Computed values

| crystal | space group | system | functional | remark | result |
|---|---|---|---|---|---|
| Mo2Nb2O11 | No. 8 | (010) face | r2SCAN meta-GGA | - | surface energy 0.86 J/m² |
| Co3Si4O10F2 | No. 2 | - | r2SCAN+U+rVV10 | the magnetic order is undecided | largest atomic moment 2.63 μB; magnetisation 0.47 T; lead of parallel spins over the best other order 0.0 meV per magnetic atom |
| TiCO3 | No. 2 | - | r2SCAN+U+rVV10 | - | formation energy -2.37 eV per atom |
| VMgO3 | No. 74 | - | r2SCAN+U | - | bulk modulus 113 GPa |